Simulation summary

crystal	space group	functional	theoretical smallest direct gap [eV]
In₃PTe₂	R3m, No. 160	HSE06 hybrid DFT	1.16